HSE06-D3//r²SCAN+rVV10 predicts that Pt(PF₃)₄ on the hydroxylated (0001) face of alpha-phase Al₂O₃ bearing 15.3 bridging OH nm⁻² (coverage 0.73 per nm², intact) (remark: not checked against measurements) has an adsorption energy (negative if bound) of -0.88 eV.

r²SCAN+rVV10 predicts that PH₃ adsorption on the bare alpha-quartz SiO₂(0001) slab capped by siloxane bridges (coverage 0.70 per nm², intact) (remark: not checked against measurements) has an adsorption energy (negative if bound) of -0.16 eV.

ωB97M-V//r²SCAN+rVV10 predicts that SiF₂ adsorbed on H-terminated Si(111), with one H on each top Si atom (coverage 0.87 per nm², intact) (remark: not checked against measurements) has an adsorption energy (negative if bound) of -0.15 eV.

ωB97M-V//r²SCAN+rVV10 gives SiH(NMe2)3 adsorbed on hydroxylated monoclinic HfO2(-111), with 2.3 terminal OH, 2.3 bridging OH and 2.3 H2O per nm² (coverage 0.76 per nm², intact) (remark: not checked against measurements) an adsorption energy (negative if bound) of -0.99 eV.

optB88-vdW//rev-vdW-DF2 predicts that HCl adsorbed on the Mo(110) surface precovered with 8.0 × 10^14 N atoms/cm² (1.12 nm² cell) (remark: the same calculation in rev-vdW-DF2 missed its lab check on clean surfaces; an adsorbed state may be short-lived) has an adsorption energy (negative if bound) of -0.35 eV.